* HF-induced splitting of Ga(OH)2(H2O)-PH2 (GaP model cluster) at its Ga–P bond under aqueous conditions, 1 further explicit water, etchant at 1 mol/L, a path on which the metal first binds the new group: ωB97M-V/C-PCM//B3LYP-D4 (remark: this method missed its lab check; includes the metal's uptake of water; the metal may hold too few waters) G_rel of intermediate 2 after coordination of a new non-water ligand to the metal and before bond cleavage (25 °C, reference: separated reactants) -22.1 kJ mol⁻¹, G(product complex) − G(separated reactants) at 25 °C -22.5 kJ mol⁻¹